## the gas-phase dissociative electron attachment e⁻ + B(OEt)2 → B(OEt)⁻ (as loosely held pieces) + OEt
PBE0-D3(BJ)//ωB97X-D3(BJ) results
remark: not checked against measurements; a structure keeps a stray imaginary mode
thermochemical onset at 0 K: 2.83 eV

## gas-phase dissociative ionization e⁻ + SnCl3(OtBu) → SnCl2(OtBu)⁺ + Cl + 2 e⁻
B2GP-PLYP-D3(BJ)//ωB97X-D3(BJ) results
remark: not checked against measurements
thermochemical onset at 0 K: 11.51 eV

## dissociative electron ionisation of an isolated TaO2(OH) molecule giving neutral TaO(OH), O⁺ and 2 outgoing electrons
PBE0-D3(BJ)//ωB97X-D3(BJ) results
remark: not checked against measurements
thermochemical onset at 0 K: 20.38 eV

## gas-phase dissociative ionization e⁻ + Zr(NH2)2(NMe2) → Zr(NH2)2 + NMe2⁺ + 2 e⁻
PBE0-D3(BJ)//ωB97X-D3(BJ) results
remark: not checked against measurements; a ground state's spin is unsure; the ion is taken intact, though it has a lower isomer
thermochemical onset at 0 K: 12.63 eV

## the gas-phase dissociative ionization e⁻ + BHBr2 → BHBr⁺ + Br + 2 e⁻
B2GP-PLYP-D3(BJ)//ωB97X-D3(BJ) results
remark: not checked against measurements
thermochemical onset at 0 K: 11.76 eV

## Ge–Br bond cleavage on electron attachment to gas-phase GeBr giving Br⁻ and neutral Ge
CCSD(T)//ωB97X-D3(BJ) results
remark: not checked against measurements; an atom's spin-orbit lowering may be too small
thermochemical onset at 0 K: 0.15 eV

## the gas-phase dissociative ionization e⁻ + RhCl(NH2) → RhCl + NH2⁺ + 2 e⁻
PBE0-D3(BJ)//ωB97X-D3(BJ) results
remark: not checked against measurements; a ground state's spin is unsure
thermochemical onset at 0 K: 13.52 eV

## gas-phase DEA reaction SnH2F + e⁻ → SnHF⁻ + H
B2GP-PLYP-D3(BJ)//ωB97X-D3(BJ) results
remark: not checked against measurements
thermochemical onset at 0 K: 0.31 eV

## the gas-phase dissociative ionization e⁻ + GeH3(vinyl) → GeH2(vinyl)⁺ + H + 2 e⁻
CCSD(T)//ωB97X-D3(BJ) results
remark: not checked against measurements
thermochemical onset at 0 K: 10.71 eV

## gas-phase dissociative ionization e⁻ + NHiPr → NiPr + H⁺ + 2 e⁻, parent molecule: isopropylaminyl radical
ωB97M-V//ωB97X-D3(BJ) results
remark: not checked against measurements
thermochemical onset at 0 K: 17.08 eV

## gas-phase dissociative electron attachment e⁻ + Mg(OH)(OiPr) → Mg(OiPr)⁻ + OH
r²SCAN-D4//ωB97X-D3(BJ) results
remark: not checked against measurements
thermochemical onset at 0 K: 3.30 eV

## the gas-phase dissociative electron attachment e⁻ + HfF3(OH) → HfF3 + OH⁻
B2GP-PLYP-D3(BJ)//ωB97X-D3(BJ) results
remark: not checked against measurements
thermochemical onset at 0 K: 4.06 eV